monoclinic diarsenic triselenide (space group P2_1/c, no. 14), tantalum at an interstitial site (Ta_i), with the pure elements as reservoirs; rev-vdW-DF2 with HSE06 band edges (remark: a lower state may be missing; not checked against measurements); formation energy with Fermi level in mid gap: 0.30 eV; most stable charge with Fermi level in mid gap: 1 e
monoclinic hafnium(IV) oxide (space group P2_1/c, no. 14), hafnium-site lithium (Li_Hf), with the pure elements as reservoirs; rev-vdW-DF2 with HSE06 band edges (remark: not checked against measurements); formation energy with Fermi level in mid gap: 6.49 eV; most stable charge with Fermi level in mid gap: -3 e
3R-moly disulfide (space group R3m, no. 160), sulfur-site chlorine (Cl_S), on the 3a site with 3 Mo neighbours at a mean 2.40 Å, with the pure elements as reservoirs; rev-vdW-DF2 with HSE06 band edges (remark: not checked against measurements); formation energy with Fermi level in mid gap: 0.88 eV; most stable charge with Fermi level in mid gap: 1 e
AlSb (aluminium antimonide) (space group F-43m, no. 216), carbon at an interstitial site (C_i), with the pure elements as reservoirs; DFT-HSE06 (remark: a lower state may be missing; not checked against measurements); formation energy with Fermi level in mid gap: 4.38 eV; most stable charge with Fermi level in mid gap: 0.00 e; formation energy with Fermi level at valence band top (charge +1): 4.16 eV; formation energy with Fermi level at valence band top (charge 0): 4.38 eV; formation energy with Fermi level at valence band top (charge -1): 5.38 eV; formation energy with Fermi level at valence band top (charge -2): 6.54 eV
WO3 (tungstia) (space group P2_1/c, no. 14), titanium at an interstitial site (Ti_i), with the pure elements as reservoirs; rev-vdW-DF2 with HSE06 band edges (remark: a lower state may be missing; not checked against measurements); formation energy with Fermi level in mid gap: -8.77 eV; most stable charge with Fermi level in mid gap: 4 e
wurtzite aluminium nitride (space group P6_3mc, no. 186), aluminum-site scandium (Sc_Al), with the pure elements as reservoirs; rev-vdW-DF2 with HSE06 band edges (remark: not checked against measurements); formation energy with Fermi level in mid gap: 0.20 eV; most stable charge with Fermi level in mid gap: 0.00 e
CaF2 (space group Fm-3m), W on Ca's site, with the pure elements as reservoirs; rev-vdW-DF2 with HSE06 band edges (remark: not checked against measurements); formation energy with Fermi level in mid gap: 7.25 eV; most stable charge with Fermi level in mid gap: 2 e
HfZrO4 (hafnium zirconate) (space group Cmmm, no. 65), hafnium-site antimony (Sb_Hf), with the pure elements as reservoirs; rev-vdW-DF2 with HSE06 band edges (remark: not checked against measurements); formation energy with Fermi level in mid gap: 6.67 eV; most stable charge with Fermi level in mid gap: 1 e
rutile magnesium difluoride, magnesium-site lanthanum (La_Mg), with the pure elements as reservoirs; DFT-HSE06 (remark: a hybrid suits this metal reservoir poorly; not checked against measurements); formation energy with Fermi level in mid gap: -0.96 eV; most stable charge with Fermi level in mid gap: 1 e; formation energy with Fermi level at valence band top (charge +1): -5.69 eV
tellurium-I, fluorine at an interstitial site (F_i), with the pure elements as reservoirs; rev-vdW-DF2 with HSE06 band edges (remark: an unsure finite-size correction; a lower state may be missing; not checked against measurements); formation energy with Fermi level in mid gap: -1.71 eV; most stable charge with Fermi level in mid gap: 1 e
orthorhombic germanium(II) selenide, selenium-site tin (Sn_Se), with the pure elements as reservoirs; DFT-HSE06 (remark: not checked against measurements); formation energy with Fermi level in mid gap: 2.17 eV; most stable charge with Fermi level in mid gap: 0.00 e; formation energy with Fermi level at valence band top (charge 0): 2.17 eV; formation energy with Fermi level at valence band top (charge -1): 2.98 eV; formation energy with Fermi level at valence band top (charge -2): 3.79 eV
GaAl7N8 (space group Cm, no. 8), gallium-site magnesium (Mg_Ga), an ordered alloy, with the pure elements as reservoirs; rev-vdW-DF2 with HSE06 band edges (remark: not checked against measurements); formation energy with Fermi level in mid gap: -0.09 eV; most stable charge with Fermi level in mid gap: -1 e
2H-molybdenum(IV) selenide (space group P6_3/mmc, no. 194), molybdenum-site chromium (Cr_Mo), with the pure elements as reservoirs; r²SCAN+rVV10 with HSE06 band edges (remark: a lower state may be missing; not checked against measurements); formation energy with Fermi level in mid gap: 1.11 eV; most stable charge with Fermi level in mid gap: 0.00 e
alpha-GeTe (space group R3m), interstitial Pt, with the pure elements as reservoirs; rev-vdW-DF2 with HSE06 band edges (remark: a lower state may be missing; not checked against measurements); formation energy with Fermi level in mid gap: 0.74 eV; most stable charge with Fermi level in mid gap: 0.00 e
ZnInGaO4 (IGZO) (space group R3m, no. 160), zinc-site niobium (Nb_Zn), with the pure elements as reservoirs; r²SCAN with HSE06 band edges (remark: an unsure finite-size correction; not checked against measurements); formation energy with Fermi level in mid gap: -5.26 eV; most stable charge with Fermi level in mid gap: 3 e
α-Si3N4 (space group P31c), Bi on Si's site, on the 6c site with 4 N neighbours at a mean 1.74 Å, with the pure elements as reservoirs; DFT-HSE06 (remark: not checked against measurements); formation energy with Fermi level in mid gap: 7.36 eV; most stable charge with Fermi level in mid gap: -1 e; formation energy with Fermi level at valence band top (charge +1): 6.12 eV; formation energy with Fermi level at valence band top (charge -1): 10.43 eV; formation energy with Fermi level at valence band top (charge -3): 21.14 eV